- CsMoHP₂O₉ in #14: r2SCAN mh* (∥ b) 4.0 m0, hole effective mass mh* at 2° from [001] 6.8 m0
- Tl₂CdF₄ in #139: r2SCAN energy spacing of the two uppermost valence bands 0.12 eV